Computed values

1. ScNbNi$_2$ (Pm, #6), +3% axial strain in the [001] direction: MACE-MPA-0 (machine-learned potential) energy relative to the unstrained cell 2.875 meV/atom, uniaxial stress, positive in tension 2.264 GPa
2. wurtzite CdSe, -1.5% axial strain in the [11$\bar{2}$0] direction: PBE energy relative to the unstrained cell 0.889 meV/atom, uniaxial stress, positive in tension -0.635 GPa
3. Ga$_7$AlP$_2$As$_6$ (R3, #146), +2.4% equibiaxial strain in (0001): PET-OMat-S+D3(BJ) (machine-learned potential) energy relative to the unstrained cell 10.54 meV/atom, mean in-plane stress, positive in tension 3.239 GPa
4. Fe3CoB4 (Pm), -2.25% biaxial strain in the (001) plane, other dimensions held: PBE (remark: doubtful) energy relative to the unstrained cell 18.21 meV/atom
5. RuCo3GeSi3 (R3), +1.5% biaxial strain in the (0001) plane, other dimensions held: PET-OMat-S (machine-learned potential) energy relative to the unstrained cell 7.073 meV/atom, mean in-plane stress, positive in tension 6.087 GPa
6. HfO2 (P42/nmc), -3% biaxial strain in the (001) plane, other dimensions held: PBE energy relative to the unstrained cell 41.23 meV/atom, mean in-plane stress, positive in tension -20.44 GPa
7. Hf$_3$ZrO$_8$ (P$\bar{4}$m2, #115), +3% equibiaxial strain in (110): PET-OMAD-S (machine-learned potential) energy relative to the unstrained cell 22.65 meV/atom, mean in-plane stress, positive in tension 10.27 GPa
8. L12 ScIn$_3$, -1% equibiaxial strain in (111): PET-OMat-S (machine-learned potential) energy relative to the unstrained cell 1.262 meV/atom, mean in-plane stress, positive in tension -0.883 GPa
9. FeCoO4, sheet, +2% biaxial strain in its plane: CHGNet 0.3.0 (machine-learned potential) energy relative to the unstrained cell 2.447 meV/atom, mean in-plane stress, positive in tension 1.174 N/m
10. Co$_3$Mn (Pm$\bar{3}$m, #221), -0.5% equibiaxial strain in (001): MEAM (force field) energy relative to the unstrained cell 0.410 meV/atom, mean in-plane stress, positive in tension -1.185 GPa
11. cubic BaMoO$_3$, -2% equibiaxial strain in (110): PBEsol energy relative to the unstrained cell 11.32 meV/atom, mean in-plane stress, positive in tension -7.160 GPa
12. CdZn3S4 (P3m1), +1.6% uniaxial strain along [0001]: Stillinger-Weber (force field) energy relative to the unstrained cell 1.426 meV/atom, uniaxial stress, positive in tension 1.307 GPa
13. chalcopyrite CuGaSe$_2$ (I$\bar{4}$2d, #122), biaxially strained by +1.6% in the (001) plane, cell otherwise fixed: PBEsol energy relative to the unstrained cell 4.893 meV/atom, mean in-plane stress, positive in tension 2.270 GPa
14. In$_3$GaTeSe$_3$ (P3m1, #156), +1% axial strain in the [11$\bar{2}$0] direction: MACE-MPA-0+D3(BJ) (machine-learned potential) energy relative to the unstrained cell 0.511 meV/atom, uniaxial stress, positive in tension 0.538 GPa
15. Lu (P63/mmc), -0.75% uniaxial strain along [0001]: PET-OMAD-S (machine-learned potential) energy relative to the unstrained cell 0.437 meV/atom, uniaxial stress, positive in tension -0.683 GPa
16. rock-salt TiC (Fm-3m), -0.75% biaxial strain in the (001) plane: PET-OMat-S (machine-learned potential) energy relative to the unstrained cell 2.047 meV/atom, mean in-plane stress, positive in tension -4.304 GPa
17. demicheleite-(Br) (BiSBr), +2.4% axial strain in the [001] direction: PET-OMAD-S+D3(BJ) (machine-learned potential) energy relative to the unstrained cell 1.079 meV/atom, uniaxial stress, positive in tension 0.592 GPa
18. Zn4SnSiO8 (F-43m), +1.2% shear strain between [110] and [001]: rigid-ion Morse (force field) energy relative to the unstrained cell 0.387 meV/atom, shear stress 0.982 GPa
19. Al6P5As (P3m1), +1% biaxial strain in the (0001) plane: LDA energy relative to the unstrained cell 2.391 meV/atom, mean in-plane stress, positive in tension 1.857 GPa
20. ScGaO3 (R3c), +2% biaxial strain in the (0001) plane, other dimensions held: PBE (remark: doubtful) energy relative to the unstrained cell 11.29 meV/atom
21. γ-Ge3N4 (Fd-3m), -1% biaxial strain in the (111) plane: LDA energy relative to the unstrained cell 4.539 meV/atom, mean in-plane stress, positive in tension -6.783 GPa
22. ZrTi$_3$O$_8$ (C222, #21), +3% strain along [001], no Poisson relaxation: GFN1-xTB (tight binding) energy relative to the unstrained cell 6.978 meV/atom, uniaxial stress, positive in tension 6.624 GPa
23. LuF3 (P-3m1), -2.4% uniaxial strain along [0001]: PBE+D3 energy relative to the unstrained cell 8.397 meV/atom, uniaxial stress, positive in tension -8.251 GPa
24. Cd$_4$Se$_2$STe (Pmm2, #25), -1.5% axial strain in the [100] direction: PBE energy relative to the unstrained cell 1.022 meV/atom, uniaxial stress, positive in tension -0.649 GPa